Computed values

| compound | symmetry | method | result |
|---|---|---|---|
| intermetallic Fe5Pb | P-3m1 | r²SCAN | lowest Γ-point phonon frequency excluding acoustic modes (imaginary reported as negative) 113.9 1/cm |
| Pb4CGe3 | P-4m2 | rev-vdW-DF2 | lowest Γ-point phonon frequency excluding acoustic modes (imaginary reported as negative) 18.80 1/cm |
| NiAs-type beryllium telluride | P63/mmc | HSE06 | electronic DOS in a window of about ±0.2 eV centered on the Fermi energy 0.095 states/eV per atom |
| SnZnBeSiAs4 | I-4 | HSE06 | theoretical electronic band gap 1.31 eV |